Crystal & System & Method & Height of N relative to the top atomic plane of the clean surface [angstrom] & Shortest d(N–Ru) [angstrom] & Distance from N to its nearest N neighbor in the adlayer [angstrom] & net Bader charge of N [e] \\
\hline
N absorbed interstitially just under the (10-11) surface of Ru & 3 N* per cell, areal density 4.5 nm⁻², weakest-binding one moved to its minimum-energy site 2.15–4.3 Å under the surface, other N* staying adsorbed & rev-vdW-DF2 & -3.11 & 1.99 & 4.23 & -1.03 \\